Calculated properties

Formula, Symmetry, System, Functional, Specific surface energy [J/m2]
NiAs-type SnCu (10-11), -, "outermost layer a half layer of Cu, subsurface Sn", r2SCAN meta-GGA, 0.95
CdLiCsP2O7 (110), Pmc21, "outermost layer 2 Cs, subsurface O", r2SCAN meta-GGA, 0.47
AlPtTb (101), Pnma, "outermost layer TbPt, subsurface Tb", r2SCAN meta-GGA, 1.32
Tb3Ru2Ge3, Cmcm, "(100) surface, ending in Tb3Ru2Ge3 over Tb3Ru2Ge3", r2SCAN meta-GGA, 1.70
MgAg2SiTe4 (001), I-42m, "outermost layer a half layer of Ag, subsurface 2 Te", r²SCAN+rVV10, 0.35
ZnPt3Sc4 (11-20), R-3m, "outermost layer ZnPt3Sc4, subsurface ZnPt3Sc4", r2SCAN meta-GGA, 1.28
Pd2Y3La2 (001), C2/m, "outermost layer Y, subsurface Pd", r2SCAN meta-GGA, 0.99
InBiSr2Se5 (100), Cmc21, "outermost layer InBiSr2Se5, subsurface InBiSr2Se5", r²SCAN+rVV10, 0.79